CH3CCH* → CH2CCH* + H* on Cu(111) was studied in r2SCAN+rVV10//rev-vdW-DF2 (remark: the same calculation in rev-vdW-DF2 missed its lab check), where its activation barrier from the adsorbed reactant equals 1.35 eV and its energy of the transition state relative to the gas-phase reactant equals -0.43 eV.
CHNH(a) → HCN(a) + H(a) on HfN(100)-Hf/N was studied in RPBE//rev-vdW-DF2 (remark: the program warned about an electronic state), where its activation barrier from the adsorbed reactant equals 1.45 eV.
the reaction CH3C(C)CH* → CH3C(C)C* + H* on Rh(111) was studied in rev-vdW-DF2 (remark: this method missed its lab check), where its activation barrier from the adsorbed reactant equals 0.72 eV.
Within rev-vdW-DF2, CCO* → C2* + O* on Ni(111) (remark: this method missed its lab check) is found to have an activation barrier from the adsorbed reactant of 2.30 eV.
the reaction Al(C2H5)2(EtCp)* → Al(C2H5)(EtCp)* + C2H5* on Al-terminated RuAl(100) was studied in RPBE//rev-vdW-DF2, where its activation barrier from the adsorbed reactant equals 0.44 eV and its energy of the transition state relative to the gas-phase reactant equals 0.54 eV.
the reaction BHN(CH3)2* → N(CH3)2* + BH* on W(110) was studied in optB88-vdW//rev-vdW-DF2 (remark: the same calculation in rev-vdW-DF2 missed its lab check), where its activation barrier from the adsorbed reactant equals 1.23 eV.
the reaction SiI3CH3* → SiI2CH3* + I* on Si-terminated tetragonal MoSi2(112) was studied in optB88-vdW//rev-vdW-DF2 (remark: the same calculation in rev-vdW-DF2 missed its lab check), where its activation barrier from the adsorbed reactant equals 0.31 eV and its energy of the transition state relative to the gas-phase reactant equals -0.58 eV.
Within optB88-vdW//rev-vdW-DF2, Ta(CH3)Cl(ads) → Ta(CH3)(ads) + Cl(ads) on Si-terminated TaSi2(10-12) (remark: the same calculation in rev-vdW-DF2 missed its lab check) is found to have an activation barrier from the adsorbed reactant of 0.68 eV.
HCOOH(ads) → HCOO(ads) + H(ads) on Mo(110) at a PhEt precoverage of 1.7 nm⁻² (1.75 nm² cell, PhEt: ethylbenzene) was studied in optB88-vdW//rev-vdW-DF2 (remark: the same calculation in rev-vdW-DF2 missed its lab check on clean surfaces' barriers; the search may have missed a lower arrangement of the layer), where its activation barrier from the adsorbed reactant equals 0.66 eV and its reverse activation barrier from the separately adsorbed products equals 1.85 eV.
Within optB88-vdW//rev-vdW-DF2, CH2CCH2* → CH2CCH* + H* on Ir(211) (remark: the same calculation in rev-vdW-DF2 missed its lab check) is found to have an activation barrier from the adsorbed reactant of 0.70 eV and an energy of the transition state relative to the gas-phase reactant of -2.19 eV.
Within rev-vdW-DF2, the PtSi(011) surface reaction SiCl3OC(CH3)(CHC(CH3)(O)) → SiCl2OC(CH3)(CHC(CH3)(O)) + Cl (all species adsorbed, Si termination, axes b < a < c) (remark: this method missed its lab check; a lower, chelated state may have been missed) is found to have an activation barrier from the adsorbed reactant of 0.88 eV.
the reaction (Cp)* → cyclo[CCHCHCHCH]* + H* on N-terminated ε-TaN(10-11) was studied in r2SCAN+rVV10//rev-vdW-DF2 (remark: the same calculation in rev-vdW-DF2 missed its lab check), where its activation barrier from the adsorbed reactant equals 0.83 eV.
Within rev-vdW-DF2, CH3CH(CH3)NCHCH3_ads → CH3CH(CH3)NCCH3_ads + H_ads on aluminum-terminated theta-phase CuAl2(001) (remark: this method missed its lab check) is found to have an activation barrier from the adsorbed reactant of 1.11 eV and an energy of the transition state relative to the gas-phase reactant of -1.04 eV.
Within r2SCAN+rVV10//rev-vdW-DF2, the reaction RuO(tmm)* → RuO* + tmm* on Ru(10-15) (tmm: trimethylenemethane) (remark: the same calculation in rev-vdW-DF2 missed its lab check) is found to have an activation barrier from the adsorbed reactant of 0.73 eV.
Within r2SCAN+rVV10//rev-vdW-DF2, Al/Co-terminated CoAl(110): AlH3(N(CH3)3)* -> AlH2(N(CH3)3)* + H* (remark: the same calculation in rev-vdW-DF2 missed its lab check; it probably has a faster way to split; the slab's lower magnetic state isn't used) is found to have an activation barrier from the adsorbed reactant of 0.05 eV and an energy of the transition state relative to the gas-phase reactant of -3.87 eV.
the reaction CHOH* → COH* + H* on Si-terminated tetragonal WSi2(112) was studied in rev-vdW-DF2 (remark: this method missed its lab check; the surface itself rearranges), where its activation barrier from the adsorbed reactant equals 1.11 eV.